Computed values

| formula | case | method | remark | segregation energy relative to a substitutional site in bulk WSi2 (negative = favorable segregation) [eV] |
|---|---|---|---|---|
| Si-site Al at the symmetric tilt grain boundary with (114) boundary plane and [1-10] tilt axis in C11b WSi2 | substituting for Si 0.2 Å from the boundary plane, one solute atom per 0.82 nm² | r2SCAN meta-GGA | not checked against measurements | 0.16 |